Computed values

Ir2GaAl3 (Pmc21) was studied in DFT-r2SCAN, where its lightness (L*) equals 72, its a* (CIELAB colour) equals 1, its CIE 1976 b* coordinate equals 2 and its colour coordinate C* (CIELAB) equals 3.

CuPtSnS₄ (Imma, no. 74) was studied in DFT-r2SCAN, where its lightness (L*) equals 67, its a* (CIELAB colour) equals -2, its CIE 1976 b* coordinate equals 5 and its colour coordinate C* (CIELAB) equals 5.

Within DFT-r2SCAN, LaRuAs₂ (I4/mmm, no. 139) is found to have a lightness (L*) of 77, an a* (CIELAB colour) of -2, a CIE 1976 b* coordinate of 5 and a colour coordinate C* (CIELAB) of 6.

Within DFT-r2SCAN, Mg₃In₄Ga (I4/mmm, no. 139) is found to have a lightness (L*) of 95, an a* (CIELAB colour) of 0.00, a CIE 1976 b* coordinate of 0.00 and a colour coordinate C* (CIELAB) of 0.00.

Ba₄PtAg (P4/mmm, no. 123) was studied in DFT-r2SCAN, where its lightness (L*) equals 71, its a* (CIELAB colour) equals 14, its CIE 1976 b* coordinate equals 49 and its colour coordinate C* (CIELAB) equals 51.

BaZnGa (Imm2, no. 44) was studied in DFT-r2SCAN, where its lightness (L*) equals 79, its a* (CIELAB colour) equals -1, its CIE 1976 b* coordinate equals 2 and its colour coordinate C* (CIELAB) equals 2.

YZr₂Si₂ (P4/mbm, no. 127) was studied in DFT-r2SCAN, where its lightness (L*) equals 75, its a* (CIELAB colour) equals 1, its CIE 1976 b* coordinate equals 3 and its colour coordinate C* (CIELAB) equals 4.

Within DFT-r2SCAN, MoMnCo₂ (Fm3̄m, no. 225) is found to have a lightness (L*) of 82, an a* (CIELAB colour) of 4, a CIE 1976 b* coordinate of -4 and a colour coordinate C* (CIELAB) of 6.

Zn (zinc) (R3̄m, no. 166) was studied in DFT-r2SCAN, where its lightness (L*) equals 90, its a* (CIELAB colour) equals 0.00, its CIE 1976 b* coordinate equals -6 and its colour coordinate C* (CIELAB) equals 6.

CaLa₄Sb₅ (Immm, no. 71) was studied in r2SCAN+rVV10, where its lightness (L*) equals 62, its a* (CIELAB colour) equals 3, its CIE 1976 b* coordinate equals -6 and its colour coordinate C* (CIELAB) equals 7.

Within DFT-r2SCAN, Mg₄Rh₅Sn (P4/mmm, no. 123) is found to have a lightness (L*) of 80, an a* (CIELAB colour) of -2, a CIE 1976 b* coordinate of 9 and a colour coordinate C* (CIELAB) of 9.

Ba2Ni5Si4 (C2/m) was studied in DFT-r2SCAN, where its lightness (L*) equals 73, its a* (CIELAB colour) equals 2, its CIE 1976 b* coordinate equals 9 and its colour coordinate C* (CIELAB) equals 9.

RuIrO₄ (Cmmm, no. 65) was studied in DFT-r2SCAN, where its lightness (L*) equals 57, its a* (CIELAB colour) equals 20, its CIE 1976 b* coordinate equals 12 and its colour coordinate C* (CIELAB) equals 24.

Within r2SCAN+rVV10, SrPtSb (P6̄m2, no. 187) is found to have a lightness (L*) of 71, an a* (CIELAB colour) of 10, a CIE 1976 b* coordinate of 2 and a colour coordinate C* (CIELAB) of 10.

Within DFT-r2SCAN, Ca₄Cu₃Ge (Pmm2, no. 25) is found to have a lightness (L*) of 77, an a* (CIELAB colour) of -2, a CIE 1976 b* coordinate of 9 and a colour coordinate C* (CIELAB) of 9.

Within DFT-r2SCAN, Sr₂Pt₂Ga (Immm, no. 71) is found to have a lightness (L*) of 76, an a* (CIELAB colour) of -3, a CIE 1976 b* coordinate of 7 and a colour coordinate C* (CIELAB) of 8.

La₂Ir₄GaAs₃ (P4̄m2, no. 115) was studied in DFT-r2SCAN, where its lightness (L*) equals 72, its a* (CIELAB colour) equals 4, its CIE 1976 b* coordinate equals -1 and its colour coordinate C* (CIELAB) equals 4.

MnCo₂ZnN (P4/mmm, no. 123) was studied in DFT-r2SCAN, where its lightness (L*) equals 72, its a* (CIELAB colour) equals 4, its CIE 1976 b* coordinate equals 5 and its colour coordinate C* (CIELAB) equals 6.

Within DFT-r2SCAN, Hf₆NiSn₂ (P6̄2m, no. 189) is found to have a lightness (L*) of 76, an a* (CIELAB colour) of 0.00, a CIE 1976 b* coordinate of 5 and a colour coordinate C* (CIELAB) of 5.

Ba₂Pt₄ZnIn₃ (P4̄m2, no. 115) was studied in DFT-r2SCAN, where its lightness (L*) equals 79, its a* (CIELAB colour) equals 4, its CIE 1976 b* coordinate equals 10 and its colour coordinate C* (CIELAB) equals 10.

Within DFT-r2SCAN, BaSr4Zn (P4/mmm) is found to have a lightness (L*) of 83, an a* (CIELAB colour) of -3, a CIE 1976 b* coordinate of 17 and a colour coordinate C* (CIELAB) of 17.

Within r2SCAN+rVV10, Ba₃Au₄P₂ (C2/m, no. 12) is found to have a lightness (L*) of 69, an a* (CIELAB colour) of -2, a CIE 1976 b* coordinate of -3 and a colour coordinate C* (CIELAB) of 4.

HfNbGe (I4/mmm, no. 139) was studied in DFT-r2SCAN, where its lightness (L*) equals 79, its a* (CIELAB colour) equals -2, its CIE 1976 b* coordinate equals 4 and its colour coordinate C* (CIELAB) equals 5.

Y₂Rh₂Cu (Immm, no. 71) was studied in DFT-r2SCAN, where its lightness (L*) equals 76, its a* (CIELAB colour) equals -1, its CIE 1976 b* coordinate equals -2 and its colour coordinate C* (CIELAB) equals 2.